Calculated properties

[GGA-PBEsol] Ga4BP5(11-20) surface [R3m], 3.7 Å film: electron affinity χ = 3.94 eV
[PET-MAD-S 1.6 (machine-learned potential)] Ti5AlPb2 [I4/mcm]: softest optical mode frequency at q = 0 (negative if unstable) = 55.24 cm-1
[PET-MAD-S 1.6 (machine-learned potential)] Zr3MoC2N2 [P1], Zr_Mo^0 defect, 32-atom cell, from the pure elements: E_f = -2.79 eV
[GGA-PBEsol] Sc5GeS4 [I4/m]: average DOS within approximately ±0.2 eV of the Fermi level = 0.421 states/eV per atom, GH = 62.19 GPa, modulus of elasticity (Hill average) = 155.1 GPa, elastic modulus C11 = 217.9 GPa, elastic modulus C12 = 54.61 GPa, elastic modulus C13 = 29.49 GPa